Simulation summary

According to rev-vdW-DF2, the reaction MoO(OH)* → MoO2* + H* on Mo(111) (remark: this method missed its lab check) has an activation energy from the adsorbed reactant of 0.73 eV.

According to rev-vdW-DF2, the reaction Ru(PhEt)(chd)* → Ru(cyclo[C(CHCH3)CHCHCHCHCH])(chd)* + H* on Ru(10-11) (PhEt: ethylbenzene, chd: 1,3-cyclohexadiene) (remark: this method missed its lab check) has an activation energy from the adsorbed reactant of 0.44 eV and an E_TS − E(gas-phase reactant) of -1.72 eV.

According to rev-vdW-DF2, the reaction MoO2(NH3)Br2* → MoO2Br2* + NH3* on Mo/N-terminated β-Mo2N(001) (remark: this method missed its lab check) has an activation energy from the adsorbed reactant of 0.88 eV.

According to RPBE//rev-vdW-DF2, the decomposition step of surface-bound cyclic CCCH2CH2CCCH2CH to cyclic CCCH2CHCCCHCH2 plus adsorbed H on Rh(211) has an activation energy from the adsorbed reactant of 0.82 eV.

At the r²SCAN+rVV10//rev-vdW-DF2 level, the reaction Ir(acac)(CO)* → Ir(acac)* + CO* on Ir(111) (acac: acetylacetonate) (remark: the same calculation in rev-vdW-DF2 missed its lab check) shows an activation energy from the adsorbed reactant of 0.22 eV.